DFT results

| Compound | Symmetry | System | Method | Remark | Result |
|---|---|---|---|---|---|
| half-Heusler RhZrSb | - | self-trapped electron polaron | r2SCAN | no self-trapped carrier was found | trapping energy 0.00 eV |
| CdMgTe2 | Pmn2_1 | self-trapped electron polaron | r2SCAN+rVV10 | no self-trapped carrier was found | trapping energy 0.00 eV |
| wollastonite (CaSiO3) | P-1 | self-trapped hole | r2SCAN | - | trapping energy 1.13 eV; trap level above the valence band edge 2.54 eV; strain energy of the distorted lattice 1.41 eV; barrier height for site-to-site hopping 0.47 eV |
| ZnCd7Te8 | F-43m | self-trapped electron polaron | r2SCAN+rVV10 | no self-trapped carrier was found | trapping energy 0.00 eV |
| W3Te2Se4 | P-6m2 | self-trapped electron polaron | r2SCAN+rVV10 | no self-trapped carrier was found | trapping energy 0.00 eV |
| cubic spinel In2ZnO4 | - | self-trapped hole polaron | r2SCAN | - | trapping energy 0.20 eV; trap level above the valence band edge 0.83 eV; strain energy of the distorted lattice 0.63 eV |
| Ti2PbO6 | C2/m | self-trapped electron polaron | r2SCAN | no self-trapped carrier was found | trapping energy 0.00 eV |
| AgCd2InS4 | I-42m | self-trapped hole | r2SCAN+rVV10 | no self-trapped carrier was found | trapping energy 0.00 eV |
| LaSb3Te6 | P2_1/m | self-trapped hole polaron | r2SCAN+rVV10 | no self-trapped carrier was found | trapping energy 0.00 eV |
| NaSi | C2/c | self-trapped hole polaron | r2SCAN | no self-trapped carrier was found | trapping energy 0.00 eV |
| CuCsS4 | P2_12_12_1 | self-trapped hole polaron | r2SCAN+rVV10 | - | trapping energy 0.15 eV; trap level above the valence band edge 0.39 eV; strain energy of the distorted lattice 0.24 eV |
| CaZn(CO3)2 | R-3 | self-trapped electron | r2SCAN | - | trapping energy 0.84 eV; energy level below the conduction band minimum 3.11 eV; strain energy of the distorted lattice 2.27 eV; barrier height for site-to-site hopping 0.55 eV |
| grossular garnet Al2Ca3Si3O12 | - | self-trapped hole polaron | r2SCAN | - | trapping energy 0.77 eV; trap level above the valence band edge 2.03 eV; strain energy of the distorted lattice 1.26 eV |
| weberite-type TaY3O7 | C222_1 | self-trapped electron polaron | r2SCAN | - | trapping energy 0.84 eV; energy level below the conduction band minimum 2.05 eV; strain energy of the distorted lattice 1.21 eV |
| GaIn3O6 | Ia-3 | self-trapped electron polaron | r2SCAN | no self-trapped carrier was found | trapping energy 0.00 eV |
| In5RbS8 | C2/m | self-trapped electron polaron | r2SCAN | no self-trapped carrier was found | trapping energy 0.00 eV |